DFT results

We ran HISS on H interstitial close to the Ge(111)/GeO2 interface (6.2 Å into the Ge from interface 1, bonded to 2 Ge at charge +1, bonded to 1 Ge at charge -1) (remark: one site in one model; a metastable level in HSE06; the same calculation in HSE06 missed its lab check) and found that its ε(+1/0) − E_VBM, Ge is 0.70 eV and its ε(0/-1) − E_VBM, Ge is 0.36 eV.